When monoclinic YInSc2Al2N6 in Cm is calculated with DFT (LDA) (remark: doubtful: it includes the strain energy of another functional's geometry), the excess enthalpy over a mechanical mixture of C2/m YScAlN3 and C2/m InScAlN3 is -1.841 meV per atom.